Formula, System, Functional, Remark, Thermochemical threshold energy at 0 K [eV]
dissociative electron capture by gaseous ZrH2Cl to give ZrHCl⁻ and atomic hydrogen, -, r2SCAN-D4//ωB97X-D3(BJ), not checked against measurements; a structure keeps a stray imaginary mode, 2.05
gas-phase ion-pair formation e⁻ + AlBr3(SMe2) → AlBr3⁻ + Me2S⁺ + e⁻, -, r2SCAN-D4//ωB97X-D3(BJ), not checked against measurements, 8.00
the gas-phase dissociative ionization e⁻ + Hf(NH2)3(NMe2) → Hf(NH2)3⁺ + NMe2 + 2 e⁻, -, PBE0-D3(BJ)//ωB97X-D3(BJ), not checked against measurements, 9.66
gas-phase reaction e + BCl → Cl⁺ + B + 2e, -, B2GP-PLYP-D3(BJ)//ωB97X-D3(BJ), not checked against measurements, 18.02
dissociative ionization of gaseous RuCl2(CO)2 to RuCl2(CO)⁺ + CO + 2e⁻ by electron impact, -, PBE0-D3(BJ)//ωB97X-D3(BJ), not checked against measurements; a ground state's spin is unsure, 10.86
gas-phase electron-impact dissociative ionization e + MoH(CO) → Mo(CO)⁺ + H + 2e, -, PBE0-D3(BJ)//ωB97X-D3(BJ), not checked against measurements, 9.14
gas-phase dissociative electron attachment e⁻ + Zr(NMe2)(OH)2 → Zr(NMe2)(OH) + OH⁻, -, ωB97M-V//ωB97X-D3(BJ), not checked against measurements; a ground state's spin is unsure; spin-contaminated, 3.99
the gas-phase dissociative ionization e⁻ + TeCl(OiPr) → TeCl + OiPr⁺ (rearranged) + 2 e⁻, -, PBE0-D3(BJ)//ωB97X-D3(BJ), not checked against measurements, 7.84
reaction TaO(NH2)(g) + e⁻ → TaO⁺(g) + NH2⁻(g) + e⁻, -, r2SCAN-D4//ωB97X-D3(BJ), not checked against measurements, 11.36
reaction HfI3(g) + e⁻ → HfI2⁺(g) + I⁻(g) + e⁻, -, r2SCAN-D4//ωB97X-D3(BJ), not checked against measurements, 7.96
reaction RhCl(OH)(g) + e⁻ → RhCl(g) + OH⁻(g), -, CCSD(T)//ωB97X-D3(BJ), not checked against measurements, 1.30
Br⁺ fragment ion production via e⁻ + SeO2Br2 → SeO2Br + Br⁺ + 2e⁻ in the gas phase, -, B2GP-PLYP-D3(BJ)//ωB97X-D3(BJ), not checked against measurements, 13.12
gas-phase dissociative electron attachment e⁻ + pyrrolidine → NC4H8 + H⁻, -, ωB97M-V//ωB97X-D3(BJ), not checked against measurements, 3.06
reaction ClCO(g) + e⁻ → CO⁺(g) + Cl⁻(g) + e⁻, -, PBE0-D3(BJ)//ωB97X-D3(BJ), not checked against measurements, 11.13
the gas-phase ion-pair formation e⁻ + HfCp2(OH)2 → HfCp2(OH)⁺ + OH⁻ + e⁻, -, r2SCAN-D4//ωB97X-D3(BJ), not checked against measurements, 8.73
the gas-phase dissociative electron attachment e⁻ + HfF4(py) → HfF3(py) + F⁻, py: pyridine, r2SCAN-D4//ωB97X-D3(BJ), not checked against measurements, 3.17
Cl⁺ fragment ion production via e⁻ + PO2Cl → PO2 + Cl⁺ + 2e⁻ in the gas phase, -, PBE0-D3(BJ)//ωB97X-D3(BJ), not checked against measurements, 16.45
the gas-phase dissociative ionization e⁻ + HCOF → CHF + O⁺ + 2 e⁻, -, ωB97M-V//ωB97X-D3(BJ), not checked against measurements, 21.75
gas-phase ion-pair formation e⁻ + GaH3(SMe2) → GaH2(SMe2)⁺ + H⁻ + e⁻, -, ωB97M-V//ωB97X-D3(BJ), not checked against measurements, 8.24
dissociative electron capture by gaseous VOF2 to give VOF⁻ and atomic fluorine, -, CCSD(T)//ωB97X-D3(BJ), not checked against measurements; some of this molecule's thresholds have a large triples correction, 4.22
the gas-phase dissociative electron attachment e⁻ + HfMeCl3 → HfMeCl2⁻ + Cl, -, PBE0-D3(BJ)//ωB97X-D3(BJ), not checked against measurements, 4.44
gas-phase dissociative ionization e⁻ + Mg(OH)(OEt) → Mg(OEt)⁺ + OH + 2 e⁻, -, CCSD(T)//ωB97X-D3(BJ), not checked against measurements, 11.99
gas-phase dissociative electron attachment e⁻ + HfCl(OEt) → HfCl⁻ + OEt, -, PBE0-D3(BJ)//ωB97X-D3(BJ), not checked against measurements; the spin-orbit correction may lower a closed shell slightly too much; a structure keeps a stray imaginary mode, 4.65
gas-phase dissociative electron attachment e⁻ + TiF4(NHMe2) → TiF4⁻ + HNMe2, -, r2SCAN-D4//ωB97X-D3(BJ), not checked against measurements, -0.18
gas-phase dissociative electron attachment e⁻ + GaH2(NHMe) → GaH(NHMe) + H⁻, -, PBE0-D3(BJ)//ωB97X-D3(BJ), not checked against measurements, 2.76
loss of Cl⁻ from C2F5Cl on gas-phase electron attachment to leave neutral C2F5, parent molecule: chloropentafluoroethane, PBE0-D3(BJ)//ωB97X-D3(BJ), not checked against measurements, -0.01
gas-phase dissociative electron attachment e⁻ + Nb(NEt2)3 → Nb(NEt2)2 + NEt2⁻, -, ωB97M-V//ωB97X-D3(BJ), not checked against measurements, 2.64
reaction Zn(NH2)(g) + e⁻ → Zn⁺(g) + NH2(g) + 2e⁻, -, r2SCAN-D4//ωB97X-D3(BJ), not checked against measurements, 10.55
gas-phase dissociative electron attachment e⁻ + Se(NH2)(OiPr) → Se(OiPr) + NH2⁻, -, r2SCAN-D4//ωB97X-D3(BJ), not checked against measurements, 1.87
the gas-phase dissociative ionization e⁻ + Ir(hfac)(CO)2 → Ir(hfac)(CO) + CO⁺ + 2 e⁻, hfac: hexafluoroacetylacetonato, ωB97M-V//ωB97X-D3(BJ), not checked against measurements, 17.05
the gas-phase ion-pair formation e⁻ + FeCl2(CO)2 → FeCl2(CO)⁻ + CO⁺ + e⁻, -, ωB97M-V//ωB97X-D3(BJ), not checked against measurements, 12.45
gas-phase ion-pair formation e⁻ + PMe2(NHtBu) → PMe(NHtBu)⁺ + CH3⁻ + e⁻, -, PBE0-D3(BJ)//ωB97X-D3(BJ), not checked against measurements, 9.14